Computed values

Within r2SCAN, Co4Ni4Rh (space group I4/mmm) is found to have a zz component of the Co electric-field-gradient tensor in its principal axis system of -2.27 ×10²¹ V/m², an electric field gradient asymmetry η at the cobalt nucleus of 0.09, a size of the Co NMR quadrupolar coupling CQ of 23.1 MHz, a highest ν_NQR(Co) of 4.94 MHz, a zz component of the Ni electric-field-gradient tensor in its principal axis system of 1.03 ×10²¹ V/m² and an electric field gradient asymmetry η at the nickel nucleus of 0.41. Mg8Cu2Ag (space group C2/m) was studied in r2SCAN, where its zz component of the Cu electric-field-gradient tensor in its principal axis system equals -1.59 ×10²¹ V/m², its electric field gradient asymmetry η at the copper nucleus equals 0.80, its size of the Cu NMR quadrupolar coupling CQ equals 8.47 MHz, its highest ν_NQR(Cu) equals 4.66 MHz, its zz component of the Ag electric-field-gradient tensor in its principal axis system equals 0.84 ×10²¹ V/m² and its electric field gradient asymmetry η at the silver nucleus equals 0.35.